Calculated properties

* Al1 Cu2 Ti3 in P4/mmm: DFT-HSE06 calculated bandgap energy 0.0 eV
* Y2O2Te in I4/mmm, at 10 GPa: DFT-PBEsol calculated bandgap energy 1.1 eV
* Sb2 Se2 Te1 in R3m: HSE06+D3(BJ) calculated bandgap energy 0.5 eV
* Be1 Te4 Zn3 in P-43m: DFT-HSE06 calculated bandgap energy 2.7 eV
* Ag2 Hg1 S2 Sn1 Te2 in Fmm2: DFT-PBEsol calculated bandgap energy 0.0 eV
* As1 Ga2 In1 N2 in Imm2, -1.5% (001) biaxial strain: DFT-r2SCAN calculated bandgap energy 0.0 eV
* Cd1 N1 Y3 in Pmmm: DFT-PBEsol calculated bandgap energy 0.0 eV
* Hf1 In2 O5 in Cmcm: DFT-r2SCAN calculated bandgap energy 3.1 eV
* ordered Mg0.5Zn0.5Se in I-42d: DD-RSH-CAM calculated bandgap energy 3.7 eV
* Li2LuBiTe4 in P2/m: DFT-HSE06 calculated bandgap energy 1.8 eV
* O4 Si1 Ti1 in Cmmm: DFT-HSE06 calculated bandgap energy 2.7 eV
* Fe2 Rh1 V1 in I4/mmm: BEEF-vdW (remark: doubtful) calculated bandgap energy 0.0 eV
* As2 Cs3 Cu3 in R-3m: DFT-r2SCAN calculated bandgap energy 1.5 eV
* InBi in P4/nmm, +1.5% shear strain between [100] and [001]: DFT-PBEsol calculated bandgap energy 0.0 eV
* RbLiZnS2 in I-4m2: DFT-HSE06 calculated bandgap energy 3.7 eV
* La2AlSbTe6 in Cm: HSE06+D3(BJ) calculated bandgap energy 1.0 eV
* RbLiGa2S4 in I-4, +3% biaxial strain in the (100) plane, other dimensions held: DFT-HSE06 calculated bandgap energy 3.4 eV
* C1 Si1 in P4_2/mnm, uniaxial strain ε = -3% along [100]: DFT-HSE06 calculated bandgap energy 3.0 eV; vs expt.: unstrained C1 Si1 (6H, P63mc): band gap 2.9 eV
* Cu5 Ru1 in R32: DFT-HSE06 calculated bandgap energy 0.0 eV
* Al2 Ba1 Ga1 Mg1 in F222: HSEsol calculated bandgap energy 0.0 eV
* In5Sb3S3 in Pmm2, on the lattice of In5Sb3Se3: DFT-PBEsol calculated bandgap energy 0.0 eV
* Ca3NiAl3Si2 in P-62m: SCAN calculated bandgap energy 0.0 eV
* Ge1 Pb2 Si2 in R-3m: DFT-PBEsol calculated bandgap energy 0.0 eV
* C1 Ge1 Zr2 in R3m, constrained to the Ti2GeC lattice: r²SCAN+SOC calculated bandgap energy 0.0 eV
* ordered ScZn2Al0.5Ga1.5 in C222, constrained to the Y2Zn4AlGa3 lattice: DFT-r2SCAN calculated bandgap energy 0.0 eV
* TaTi3Sb2P2 in P3m1, on the lattice of ZrTi3Sb2P2: MS-B86bl calculated bandgap energy 0.0 eV
* SrAuAs in P-6m2: DFT-HSE06 calculated bandgap energy 0.0 eV
* Fr2ZnH4 in I4/mmm: DFT-HSE06 calculated bandgap energy 2.1 eV
* MgSe in P42/mnm: DFT-r2SCAN calculated bandgap energy 3.3 eV; vs expt.: MgSe (zinc blende, F-43m): band gap 4.05 eV (300 K)
* SbS2 in C2/m: optB86b-vdW calculated bandgap energy 0.6 eV
* Cs1 O2 Tl1 in R3m: DFT-HSE06 calculated bandgap energy 2.1 eV
* Bi1 In1 O2 Sc1 in I4mm, -1.2% (001) biaxial strain: DFT-PBEsol calculated bandgap energy 0.0 eV